Calculated properties

Compound, System, Method, Remark, Result
amorphous In-Ga-Zn oxide (In:Ga:Zn = 2:3:1), "O atom (bonded to 1 In and 3 Ga; to 1 In and 2 Ga without the defect; 3.44 Å from the defect) at interstitial H (charge -1; as a hydroxyl; nearest metals Zn at 2.3 Å, Zn at 2.4 Å, In at 2.6 Å, Ga at 2.6 Å and Ga at 2.7 Å)", r2SCAN meta-GGA, "such values missed their lab check; a learned potential made the glass; metals trap two of the electrons, and in HSE06 such forms are almost never as stable as charge +1; includes a lasting rearrangement of the glass", ¹⁷O quadrupole coupling C_Q (eQV_zz/h) -2.05 MHz; asymmetry parameter of the nuclear quadrupole interaction 0.80
"Si(100)-(2×1) with 0.5 ML OH and 0.5 ML H (one of each on every dimer, OH all on one side of the row)", "band of the Si-O stretch of O bonded to Hf and Si (mixed with the symmetric Hf-O stretch of O bonded to Hf and Si; the higher in wavenumber of 2 such; one mode per cell) at the reacting site after the step O-H* + O-HfCl3* → (O)2HfCl2* + HCl (earlier: HfCl4 binds at O-H and loses Cl as HCl), 1.2 nm² supercell", GGA-PBEsol, the product may have lower forms, ⟨d⟩ of the stretching bonds 1.681 Å
Hf substituting for Si near the interface between HfO2 and Si(001), "0.4 Å into a-HfO2 from interface 2 (lower Si(001)/a-HfO2 interface), site bonded to 2 O and 2 Si", TASK, one site in one model; includes a wider rearrangement of the stack; not converged with the cell's size; the same calculation in HSE06 missed its lab check, effective U for charge state +1 0.38 eV
reaction of [WO2(HPO4)(OH)(H2O)2]⁻ with H3PO4 in water to give [WO2(H2PO4)2(OH)(H2O)]⁻ and H2O, "ligand, in any protonation state: phosphate", ωB97M-V/SMD//B3LYP-D4 with no outer waters, "not checked against measurements, and ωB97M-V/SMD's mean absolute error on binding constants is 9.3 log units", base-10 logarithm of the equilibrium constant at 25 °C 6.9; standard molar Gibbs energy of reaction at 25 °C -39.4 kJ/mol